r2SCAN run on trigonal Cl6Cr2In(11-20) slab in P-31m, 6.2 Å film finished: ionization energy = 5.77 eV
PBEsol run on tetragonal CSn2Y4(1 0 0) slab in I4/mmm, 4.7 Å film finished: ionization energy = 3.04 eV
r2SCAN run on Pb2SO4F2 in C2/c, (001) surface, 12.3 Å film finished: ionization energy = 6.04 eV
HSEsol run on orthorhombic Al2Ga3P5(1 0 0) slab in Imm2, 7.7 Å film finished: ionization energy = 6.05 eV
r2SCAN run on LiCaCoH6 in F-43m, (110) surface, 4.7 Å film finished: ionization energy = 5.00 eV
PBEsol+D3 run on monoclinic AuBiCaSe3(0 0 1) slab in P2_1/m, 9.5 Å film finished: ionization energy = 5.29 eV
HSE06 run on tetragonal Li3NbO4(1 0 0) slab in I4/mmm, 6.1 Å film finished: ionization energy = 7.08 eV
rev-vdW-DF2 run on Sr2AsI, (11-20) film, about 9 Å thick (on the ordered crystal's own axes) finished: ionization energy = 3.61 eV
r2SCAN+SOC run on Rb2MoO2S2 in C2/c, (001) surface, 12.7 Å film finished: ionization energy = 5.93 eV
HLE16 run on orthorhombic FeO5Ti2(0 0 1) slab in Cmcm, 15.0 Å film finished: ionization energy = 5.84 eV
r2SCAN run on Pb3SnS3Se in R3m, (11-20) surface, 6.3 Å film (remark: doubtful: the cell's symmetry or starting geometry may have kept it from a lower structure) finished: ionization energy = 4.46 eV
WC run on orthorhombic BeCdSe2(1 0 0) slab in Pmn2_1, 9.7 Å film finished: ionization energy = 5.85 eV